First-principles data

| crystal | symmetry | case | theory | remark | result |
|---|---|---|---|---|---|
| WS2 | - | recoiling S atom, 2H polytype, bonded to 3 W, 150-atom cell at 0 K, at r2SCAN+rVV10's lattice, kicked along [-0.18 -0.82 1 0.12], 50° from pointing at a bonded neighbour, on a line that passes 0.8 Å from the W atom 3.9 Å ahead | r2SCAN molecular dynamics | not checked against measurements; from the kinematics of one head-on collision with a free atom | minimum H ion energy to give the threshold recoil (for any lasting damage) 96.4 eV; minimum He ion energy to give the threshold recoil (for any lasting damage) 28.9 eV; minimum B ion energy to give the threshold recoil (for any lasting damage) 15.1 eV; minimum F ion energy to give the threshold recoil (for any lasting damage) 12.2 eV; minimum Ar ion energy to give the threshold recoil (for any lasting damage) 11.5 eV; minimum As ion energy to give the threshold recoil (for any lasting damage) 13.6 eV |
| a-SiO2 (4.1 F/nm²) | - | intact adsorbed (3-aminopropyl)triethoxysilane, adsorbate coverage of 0.69 per nm² | r2SCAN on r2SCAN+rVV10 geometries | one small patch, and a learned potential made the glass; the surface is metastable, as it has a lower form | shift of the vacuum level by the adsorbate (relative to the adsorbate-free surface) -0.98 eV |
| the reaction Cu(hfac)(vtms)(g) + 1/2 CH3CH2OH(g) → Cu(s) + Hhfac(g) + vtms(g) + 1/2 CH3CHO(g) | - | Hhfac: hexafluoroacetylacetone (enol), hfac: hexafluoroacetylacetonate, vtms: vinyltrimethylsilane, SiC5H12 | RPBE//rev-vdW-DF2 | this method missed its lab check, putting depositions too far uphill | electronic reaction energy 0.27 eV; reaction free energy with each gas at 1 bar (200 °C) -0.70 eV; reaction free energy with each gas at 1 bar (300 °C) -0.88 eV; reaction free energy with each gas at 1 bar (400 °C) -1.06 eV |
| wurtzite GaN | P63mc | P on N's site next to interstitial F, net spin 1 μB at charge +2 and 0 μB at charge +1, in a metastable form at charge +1 | r2SCAN + one-dimensional multiphonon theory with HSE06 coupling | it has rearranged away from the named sites; one charge is never the lowest (negative U); other routes probably dominate; depends on where the coupling is taken; such values missed their lab check badly, and real capture can be far faster | direct multiphonon capture cross-section at 300 K (electron capture at charge +2) 1.6e-16 cm² |
| amorphous In-Ga-Zn oxide (In:Ga:Zn = 5:1:3) | - | O atom (bonded to 1 In, 2 Ga and 1 Zn; 3.33 Å from the defect) at interstitial H (charge -1; as H on metal; nearest metals Zn at 1.7 Å, Zn at 1.9 Å, In at 2.3 Å, Ga at 2.4 Å and Zn at 3.1 Å) | r2SCAN | not checked against measurements; a learned potential made the glass; usually not the lowest form at this charge; without the cell's charged background, about 0.2 eV higher per unit of positive charge; with the core hole its sign may differ | initial-state O 1s binding-energy shift (relative to its element's mean in the defect-free film) 0.02 eV; initial-state O 1s binding-energy shift (relative to the same atom without the defect) 0.54 eV |
| wurtzite MgO:Zn with 1 Zn on the Mg sublattice, 16 formula units per cell | - | stress-free, space group Amm2 | HSE06 on r2SCAN+rVV10 geometries | not checked against measurements; the wurtzite cell's phonons weren't tested | calculated band gap 4.90 eV |
| amorphous GaZnO_x (Ga/Zn = 1/5) | - | Zn atom (bonded to 4 O and 1 H; to 4 O without the defect; 2.22 Å from the defect) at interstitial H (charge -1; as H on metal; nearest metals Zn at 1.7 Å, Zn at 1.7 Å, Zn at 2.2 Å, Zn at 2.8 Å and Zn at 3.4 Å) | HSE06 on r2SCAN geometries | such values missed their lab check; a learned potential made the glass; usually not the lowest form at this charge; the sign means little, as η is near 1 | quadrupole coupling C_Q of ⁶⁷Zn -25.5 MHz |
| In-Ga-Zn oxide (amorphous, 1:4:1 metal atomic ratio) | - | O atom (neighbours Ga at 1.84 Å (which has 4 O), Zn at 2.03 Å (4 O), In at 2.07 Å (5 O)), defect-free quenched configuration #6, spectral broadening 1 eV, measured ZnO peak used as the energy calibration standard | r2SCAN with a full core hole | not checked against measurements; a learned potential made the glass | peak cross-section of the O K-edge absorption (1st of 4 peaks) 0.96 Mb; peak cross-section of the O K-edge absorption (2nd of 4 peaks) 0.84 Mb; peak cross-section of the O K-edge absorption (3rd of 4 peaks) 0.78 Mb; peak cross-section of the O K-edge absorption (4th of 4 peaks) 0.34 Mb |